DFT results

We ran r²SCAN on a Zn atom (bonded to 4 O; 3.48 Å from the defect) at interstitial H (charge +1; as a hydroxyl; nearest metals Zn at 2.5 Å, Zn at 2.5 Å, Ga at 2.7 Å, Zn at 2.9 Å and Zn at 3.3 Å) in Ga-Zn-O in the amorphous phase (Ga:Zn at. ratio 1:5) (remark: not checked against measurements; a learned potential made the glass; without the cell's charged background, about 0.2 eV higher per unit of positive charge; with the core hole its sign may differ) and found that its initial-state zinc 1s core-electron binding energy minus its mean value in the film without defects is -0.32 eV and its Zn 1s BE shift (initial state only, same atom, defective minus pristine) is 0.04 eV.

When a Zn atom (bonded to 3 O and 1 H; to 4 O without the defect; 1.86 Å from the defect) at an O vacancy holding one H (charge +1; as H on metal; the missing O was bonded to 4 Zn; nearest metals Zn at 1.9 Å, Zn at 1.9 Å, Zn at 2.0 Å, Zn at 2.5 Å and Zn at 3.5 Å) in amorphous In-Zn oxide (In:Zn = 1:2) is calculated with r²SCAN (remark: not checked against measurements; a learned potential made the glass; without the cell's charged background, about 0.2 eV higher per unit of positive charge; with the core hole its sign may differ), the initial-state zinc 1s core-electron binding energy minus its mean value in the film without defects is 1.02 eV and the Zn 1s BE shift (initial state only, same atom, defective minus pristine) is 0.95 eV.

We ran r²SCAN on a Zn atom (bonded to 4 O; 3.73 Å from the defect) at interstitial H (charge -1; as a hydroxyl; nearest metals Ga at 2.3 Å, Ga at 2.4 Å, In at 2.8 Å, In at 2.8 Å and Zn at 2.9 Å) in amorphous In-Ga-Zn oxide (In:Ga:Zn = 1:1:2) (remark: not checked against measurements; a learned potential made the glass; it may ionize in a larger cell; metals trap two of the electrons, and in HSE06 such forms are almost never as stable as charge +1; includes a lasting rearrangement of the glass; without the cell's charged background, about 0.2 eV higher per unit of positive charge; with the core hole its sign may differ) and found that its initial-state zinc 1s core-electron binding energy minus its mean value in the film without defects is 0.31 eV and its Zn 1s BE shift (initial state only, same atom, defective minus pristine) is 0.34 eV.

We ran r²SCAN on a Zn atom (bonded to 4 O; 3.74 Å from the defect) at an O vacancy (charge 0; the missing O was bonded to 1 Ga and 2 Zn; nearest metals Ga at 1.5 Å, Zn at 1.5 Å, Zn at 2.1 Å, Ga at 3.2 Å and Zn at 3.4 Å) in Ga-Zn-O in the amorphous phase (Ga:Zn at. ratio 1:2) (remark: not checked against measurements; a learned potential made the glass; with the core hole its sign may differ) and found that its initial-state zinc 1s core-electron binding energy minus its mean value in the film without defects is 0.04 eV and its Zn 1s BE shift (initial state only, same atom, defective minus pristine) is -0.05 eV.

We ran r²SCAN on a Zn atom (bonded to 5 O; 3.07 Å from the defect) at interstitial H (charge +1; as a hydroxyl; nearest metals In at 2.7 Å, In at 2.7 Å, In at 2.9 Å, Zn at 3.1 Å and In at 3.1 Å) in amorphous InGaZnO_x (In/Ga/Zn molar ratio 10/1/1) (remark: not checked against measurements; a learned potential made the glass; without the cell's charged background, about 0.2 eV higher per unit of positive charge; with the core hole its sign may differ) and found that its initial-state zinc 1s core-electron binding energy minus its mean value in the film without defects is -0.21 eV and its Zn 1s BE shift (initial state only, same atom, defective minus pristine) is 0.05 eV.

We ran r²SCAN on a Zn atom (neighbours O at 1.96, 2.03, 2.09 and 2.17 Å; nearest metal Ga at 2.93 Å) in amorphous InGaZnO_x (In/Ga/Zn molar ratio 1/2/1) (defect-free, quenched sample 5) (remark: not checked against measurements; a learned potential made the glass) and found that its initial-state zinc 1s core-electron binding energy minus its mean value in the film without defects is 0.60 eV.

When a Zn atom (bonded to 3 O and 1 H; to 4 O without the defect; 1.91 Å from the defect) at an O vacancy holding two H (charge +2; as one H on metal and a hydroxyl; the missing O was bonded to 4 Zn; nearest metals Zn at 1.9 Å, Zn at 1.9 Å, Zn at 2.1 Å, Zn at 3.2 Å and Zn at 3.4 Å) in In-Zn-O in the amorphous phase (In:Zn at. ratio 1:3) is calculated with r²SCAN (remark: not checked against measurements; a learned potential made the glass; without the cell's charged background, about 0.2 eV higher per unit of positive charge; with the core hole its sign may differ), the initial-state zinc 1s core-electron binding energy minus its mean value in the film without defects is 0.77 eV and the Zn 1s BE shift (initial state only, same atom, defective minus pristine) is 0.98 eV.

We ran r²SCAN on a Zn atom (bonded to 4 O; 1.80 Å from the defect) at an O vacancy (charge +2; the missing O was bonded to 1 In, 1 Ga and 1 Zn; nearest metals Zn at 1.8 Å, In at 2.3 Å, Ga at 2.5 Å, Ga at 3.5 Å and In at 4.0 Å) in a-InGaZnO4 (low density, 5.24 g/cc) (remark: not checked against measurements; a learned potential made the glass; includes a lasting rearrangement of the glass; without the cell's charged background, about 0.2 eV higher per unit of positive charge; with the core hole its sign may differ) and found that its initial-state zinc 1s core-electron binding energy minus its mean value in the film without defects is 0.50 eV and its Zn 1s BE shift (initial state only, same atom, defective minus pristine) is -0.15 eV.

When a Zn atom (bonded to 4 O; 3.78 Å from the defect) at an O vacancy holding one H (charge -1; as H on metal; the missing O was bonded to 2 In and 2 Zn; nearest metals Zn at 1.7 Å, Zn at 2.0 Å, In at 2.3 Å, In at 2.4 Å and Ga at 3.5 Å) in amorphous InGaZnO_x (In/Ga/Zn molar ratio 5/1/3) is calculated with r²SCAN (remark: not checked against measurements; a learned potential made the glass; it may ionize in a larger cell; metals trap two of the electrons, and in HSE06 such forms are almost never as stable as charge +1; without the cell's charged background, about 0.2 eV higher per unit of positive charge; with the core hole its sign may differ), the initial-state zinc 1s core-electron binding energy minus its mean value in the film without defects is 0.34 eV and the Zn 1s BE shift (initial state only, same atom, defective minus pristine) is 0.01 eV.

We ran r²SCAN on a Zn atom (with a share of the trapped electrons; neighbours O at 1.89, 2.04 and 2.14 Å; nearest metal Zn at 2.39 Å; 3.36 Å from the defect) at interstitial H (charge -1; as a hydroxyl; nearest metals Zn at 2.2 Å, Zn at 2.4 Å, Ga at 2.4 Å, Zn at 2.7 Å and Zn at 2.8 Å) in amorphous InGaZnO_x (In/Ga/Zn molar ratio 1/3/6) (remark: not checked against measurements; a learned potential made the glass; metals trap two of the electrons, and in HSE06 such forms are almost never as stable as charge +1; includes a lasting rearrangement of the glass; without the cell's charged background, about 0.2 eV higher per unit of positive charge; with the core hole its sign may differ) and found that its initial-state zinc 1s core-electron binding energy minus its mean value in the film without defects is 0.77 eV and its Zn 1s BE shift (initial state only, same atom, defective minus pristine) is 0.41 eV.

We ran r²SCAN on a Zn atom (bonded to 5 O; 3.98 Å from the defect) at an O vacancy (charge +2; the missing O was bonded to 4 In; nearest metals In at 2.3 Å, In at 2.4 Å, In at 2.5 Å, In at 2.8 Å and Zn at 3.4 Å) in amorphous In-Zn oxide (In:Zn = 2:1) (remark: not checked against measurements; a learned potential made the glass; without the cell's charged background, about 0.2 eV higher per unit of positive charge; with the core hole its sign may differ) and found that its initial-state zinc 1s core-electron binding energy minus its mean value in the film without defects is 0.10 eV and its Zn 1s BE shift (initial state only, same atom, defective minus pristine) is 0.01 eV.

We ran r²SCAN on a Zn atom (bonded to 4 O; 3.94 Å from the defect) at interstitial H (charge +1; as a hydroxyl; nearest metals In at 2.6 Å, In at 2.6 Å, In at 2.8 Å, Zn at 2.9 Å and Zn at 3.1 Å) in In-Zn-O in the amorphous phase (In:Zn at. ratio 1:1) (remark: not checked against measurements; a learned potential made the glass; without the cell's charged background, about 0.2 eV higher per unit of positive charge; with the core hole its sign may differ) and found that its initial-state zinc 1s core-electron binding energy minus its mean value in the film without defects is -0.34 eV and its Zn 1s BE shift (initial state only, same atom, defective minus pristine) is -0.03 eV.

When a Zn atom (bonded to 4 O; 3.25 Å from the defect) at interstitial H (charge -1; as a hydroxyl; nearest metals Zn at 2.4 Å, Ga at 2.4 Å, Ga at 2.4 Å, Zn at 2.5 Å and Ga at 2.6 Å) in Ga-Zn-O in the amorphous phase (Ga:Zn at. ratio 2:1) is calculated with r²SCAN (remark: not checked against measurements; a learned potential made the glass; metals trap two of the electrons; includes a lasting rearrangement of the glass; without the cell's charged background, about 0.2 eV higher per unit of positive charge; with the core hole its sign may differ), the initial-state zinc 1s core-electron binding energy minus its mean value in the film without defects is -0.04 eV and the Zn 1s BE shift (initial state only, same atom, defective minus pristine) is 0.14 eV.

When a Zn atom (neighbours O at 1.91, 1.97 and 2.14 Å; H at 1.64 Å; nearest metal In at 3.03 Å; 1.64 Å from the defect) at an O vacancy holding one H (charge -1; as H on metal; the missing O was bonded to 1 In, 1 Ga and 2 Zn; nearest metals Zn at 1.6 Å, Ga at 1.7 Å, Zn at 2.0 Å, In at 2.6 Å and Zn at 3.2 Å) in amorphous InGaZnO_x (In/Ga/Zn molar ratio 4/2/3) is calculated with r²SCAN (remark: not checked against measurements; a learned potential made the glass; it may ionize in a larger cell; metals trap two of the electrons, and in HSE06 such forms are almost never as stable as charge +1; without the cell's charged background, about 0.2 eV higher per unit of positive charge; with the core hole its sign may differ), the initial-state zinc 1s core-electron binding energy minus its mean value in the film without defects is 0.58 eV and the Zn 1s BE shift (initial state only, same atom, defective minus pristine) is 0.23 eV.

We ran r²SCAN on a Zn atom (bonded to 4 O; 3.57 Å from the defect) at an O vacancy holding one H (charge -1; as H on metal; the missing O was bonded to 1 In and 3 Zn; nearest metals Zn at 1.8 Å, Zn at 2.0 Å, Zn at 2.2 Å, In at 2.7 Å and Zn at 3.0 Å) in amorphous In-Zn oxide (In:Zn = 1:5) (remark: not checked against measurements; a learned potential made the glass; it may ionize in a larger cell; metals trap two of the electrons, and in HSE06 such forms are almost never as stable as charge +1; includes a lasting rearrangement of the glass; without the cell's charged background, about 0.2 eV higher per unit of positive charge; with the core hole its sign may differ) and found that its initial-state zinc 1s core-electron binding energy minus its mean value in the film without defects is 0.25 eV and its Zn 1s BE shift (initial state only, same atom, defective minus pristine) is 0.11 eV.

When a Zn atom (bonded to 4 O; 3.72 Å from the defect) at an O vacancy holding one H (charge +1; as H on metal; the missing O was bonded to 2 Ga and 1 Zn; nearest metals Ga at 1.5 Å, Ga at 2.1 Å, Zn at 2.3 Å, Ga at 3.3 Å and Ga at 3.4 Å) in Ga-Zn-O in the amorphous phase (Ga:Zn at. ratio 1:1) is calculated with r²SCAN (remark: not checked against measurements; a learned potential made the glass; without the cell's charged background, about 0.2 eV higher per unit of positive charge; with the core hole its sign may differ), the initial-state zinc 1s core-electron binding energy minus its mean value in the film without defects is -0.11 eV and the Zn 1s BE shift (initial state only, same atom, defective minus pristine) is -0.02 eV.

When a Zn atom (bonded to 4 O; 3.38 Å from the defect) at an O vacancy with one H 3.4 Å away (charge -1; as H on metal; the missing O was bonded to 1 Ga and 2 Zn; the metals nearest to the vacant site are Zn at 1.6 Å, Zn at 1.7 Å, Zn at 2.1 Å, Zn at 2.2 Å and Zn at 3.3 Å) in amorphous In-Ga-Zn oxide (In:Ga:Zn = 1:1:4) is calculated with r²SCAN (remark: not checked against measurements; a learned potential made the glass; it may ionize in a larger cell; metals trap two of the electrons, and in HSE06 such forms are almost never as stable as charge +1; includes a lasting rearrangement of the glass; without the cell's charged background, about 0.2 eV higher per unit of positive charge; with the core hole its sign may differ), the initial-state zinc 1s core-electron binding energy minus its mean value in the film without defects is 0.36 eV and the Zn 1s BE shift (initial state only, same atom, defective minus pristine) is -0.16 eV.

When a Zn atom (bonded to 5 O; to 4 O without the defect; 2.67 Å from the defect) at interstitial H (charge -1; as a hydroxyl; nearest metals Ga at 2.3 Å, Ga at 2.5 Å, Ga at 2.6 Å, Zn at 2.7 Å and Ga at 2.9 Å) in Ga-Zn-O in the amorphous phase (Ga:Zn at. ratio 5:1) is calculated with r²SCAN (remark: not checked against measurements; a learned potential made the glass; metals trap two of the electrons; without the cell's charged background, about 0.2 eV higher per unit of positive charge; with the core hole its sign may differ), the initial-state zinc 1s core-electron binding energy minus its mean value in the film without defects is -0.50 eV and the Zn 1s BE shift (initial state only, same atom, defective minus pristine) is -0.89 eV.

We ran r²SCAN on a Zn atom (bonded to 4 O; 3.98 Å from the defect) at an O vacancy holding one H (charge -1; as H on metal; the missing O was bonded to 2 In, 1 Ga and 1 Zn; nearest metals Zn at 2.0 Å, Ga at 2.1 Å, In at 2.3 Å, In at 2.5 Å and In at 3.2 Å) in amorphous InGaZnO_x (In/Ga/Zn molar ratio 3/1/1) (remark: not checked against measurements; a learned potential made the glass; it may ionize in a larger cell; metals trap two of the electrons, and in HSE06 such forms are almost never as stable as charge +1; without the cell's charged background, about 0.2 eV higher per unit of positive charge; with the core hole its sign may differ) and found that its initial-state zinc 1s core-electron binding energy minus its mean value in the film without defects is 0.01 eV and its Zn 1s BE shift (initial state only, same atom, defective minus pristine) is 0.08 eV.

We ran r²SCAN on a Zn atom (bonded to 4 O; 3.90 Å from the defect) at an O vacancy with one H 3.9 Å away (charge -1; as H on metal; the missing O was bonded to 1 Ga and 3 Zn; the metals nearest to the vacant site are Ga at 1.6 Å, Zn at 1.6 Å, Ga at 2.0 Å, Ga at 3.2 Å and Ga at 3.3 Å) in amorphous InGaZnO_x (In/Ga/Zn molar ratio 1/3/2) (remark: not checked against measurements; a learned potential made the glass; it may ionize in a larger cell; metals trap two of the electrons, and in HSE06 such forms are almost never as stable as charge +1; without the cell's charged background, about 0.2 eV higher per unit of positive charge; with the core hole its sign may differ) and found that its initial-state zinc 1s core-electron binding energy minus its mean value in the film without defects is -0.12 eV and its Zn 1s BE shift (initial state only, same atom, defective minus pristine) is 0.13 eV.

When a Zn atom (bonded to 4 O; 3.47 Å from the defect) at interstitial H (charge +1; as a hydroxyl; nearest metals In at 2.4 Å, In at 2.6 Å, Ga at 3.0 Å, In at 3.1 Å and In at 3.3 Å) in amorphous InGaZnO_x (In/Ga/Zn molar ratio 3/2/1) is calculated with r²SCAN (remark: not checked against measurements; a learned potential made the glass; without the cell's charged background, about 0.2 eV higher per unit of positive charge; with the core hole its sign may differ), the initial-state zinc 1s core-electron binding energy minus its mean value in the film without defects is 0.03 eV and the Zn 1s BE shift (initial state only, same atom, defective minus pristine) is 0.01 eV.

We ran r²SCAN on a Zn atom (bonded to 4 O; 3.65 Å from the defect) at an O vacancy (charge 0; the missing O was bonded to 3 Ga; nearest metals Ga at 2.2 Å, Ga at 2.3 Å, Ga at 2.3 Å, Zn at 2.8 Å and Ga at 3.1 Å) in amorphous In-Ga-Zn oxide (In:Ga:Zn = 1:4:1) (remark: not checked against measurements; a learned potential made the glass; includes a lasting rearrangement of the glass; with the core hole its sign may differ) and found that its initial-state zinc 1s core-electron binding energy minus its mean value in the film without defects is -0.03 eV and its Zn 1s BE shift (initial state only, same atom, defective minus pristine) is 0.07 eV.

We ran r²SCAN on a Zn atom (neighbours O at 1.93, 2.03, 2.09 and 2.09 Å; H at 1.74 Å; nearest metal Zn at 3.04 Å; 1.74 Å from the defect) at interstitial H (charge -1; as H on metal; nearest metals Zn at 1.7 Å, In at 1.8 Å, Zn at 2.7 Å, Zn at 2.8 Å and Zn at 3.0 Å) in amorphous InGaZnO_x (In/Ga/Zn molar ratio 2/1/3) (remark: not checked against measurements; a learned potential made the glass; usually not the lowest form at this charge; includes a lasting rearrangement of the glass; without the cell's charged background, about 0.2 eV higher per unit of positive charge; with the core hole its sign may differ) and found that its initial-state zinc 1s core-electron binding energy minus its mean value in the film without defects is -0.23 eV and its Zn 1s BE shift (initial state only, same atom, defective minus pristine) is 0.06 eV.

When a Zn atom (bonded to 5 O; 3.20 Å from the defect) at interstitial H (charge -1; as a hydroxyl; nearest metals Zn at 2.3 Å, Ga at 2.5 Å, In at 2.7 Å, In at 3.0 Å and Ga at 3.1 Å) in amorphous InGaZnO_x (In/Ga/Zn molar ratio 2/3/1) is calculated with r²SCAN (remark: not checked against measurements; a learned potential made the glass; it may ionize in a larger cell; metals trap two of the electrons, and in HSE06 such forms are almost never as stable as charge +1; includes a lasting rearrangement of the glass; without the cell's charged background, about 0.2 eV higher per unit of positive charge; with the core hole its sign may differ), the initial-state zinc 1s core-electron binding energy minus its mean value in the film without defects is -0.04 eV and the Zn 1s BE shift (initial state only, same atom, defective minus pristine) is -0.09 eV.